{"formula": "rhombohedral GdYO2", "sg": "R3m", "xc": "MACE-MPA-0 (machine-learned potential)", "C44 [GPa]": 26.01, "Poisson's ratio νH in the Hill approximation": 0.339, "longitudinal wave speed cL in a polycrystal [km s⁻¹]": 4.529, "transverse acoustic velocity vT in polycrystalline form [km s⁻¹]": 2.235, "Debye temperature (elastic) [K]": 278.8}
{"formula": "Mo3O", "sg": "P-31c", "xc": "PBE", "density of electronic states g(E) within roughly 0.4 eV on either side of the Fermi level [states/eV per atom]": 0.795}